r²SCAN gives Na2LiAs2 in C2/m, monoclinic a volume per atom of 21.5 A^3/atom.
r²SCAN gives BaNi in Cmcm a volume per atom of 33.5 A^3/atom.
r2SCAN+rVV10 gives Tl2AgSrCl5 in Cmc21, orthorhombic a volume per atom of 28.1 A^3/atom.
r2SCAN+rVV10 gives Rb2K2OI2 in I4/mmm, tetragonal a volume per atom of 35.9 A^3/atom.
r2SCAN+rVV10 gives Cd5GeCl12 in C2/m a volume per atom of 24.8 A^3/atom.
r²SCAN gives Y2Zn3In3 in Pmmm a volume per atom of 21.5 A^3/atom.
r²SCAN gives Zr3Co8Cu in R3m, rhombohedral a volume per atom of 13.4 A^3/atom.
r2SCAN+U gives Ca2LaMn2O7 in Cmcm, orthorhombic a volume per atom of 11.9 A^3/atom.
r²SCAN gives Ca2MnTcN4 in Pmmn, orthorhombic a volume per atom of 14.0 A^3/atom.
r²SCAN gives Sr2IrPtIn4 in Amm2 a volume per atom of 24.4 A^3/atom.
r2SCAN+rVV10 gives Y3MgIn3Te8 in R-3m, rhombohedral a volume per atom of 32.4 A^3/atom.
r²SCAN predicts that Ti8IrAl2 in Immm, orthorhombic has a volume per atom of 16.9 A^3/atom.